Calculated properties

At the RPBE ΔSCF on r2SCAN+rVV10 geometries level, a surface Ru atom (bonded to 2 H and 9 Ru, and to Mo of the adsorbate; 0.7 Å above the adsorbate-free surface's top heavy atom) beside reacted Mo(NMe2)4 (turned into C8H25MoN4 (with H from the slab, on Ru)) on ruthenium (0001) bearing a complete H adlayer in the fcc positions (surface concentration Γ = 0.99 nm⁻²) (remark: its lab check passed, but had no case like this; other products may be lower) shows a Ru 3d5/2 BE (vs. EF, one-point calibration to experiment) of 279.99 eV and a ΔEB(Ru 3d5/2) relative to the substrate line of -0.01 eV.
According to r2SCAN ΔSCF on r2SCAN+rVV10 geometries, a surface Ru atom (bonded to H, 6 Al and 4 Ru; level with the adsorbate-free surface's top heavy atom; one of 2 alike) beside intact adsorbed HNEt2 on bare RuAl(110) (coverage 1.00 per nm²) (remark: its lab check passed, but had no case like this; its calibration, in a metal, may not carry over) has a Ru 3d5/2 BE (vs. EF, one-point calibration to experiment) of 278.54 eV.